DFT results

According to HISS, V_Si near the HfSiO$_4$/Si(001) interface (1.8 Å into the Si from interface 1, upper (001) face of Si against HfSiO$_4$, site bonded to 4 Si, E$_F$ at the Si VBM, vs. Si) (remark: one site in one model; a nearby site is lower; a lower state of another sort isn't counted; the defect moves or rebonds away from this site; not checked against measurements) has an E$_f$ (q = +2) of 2.17 eV.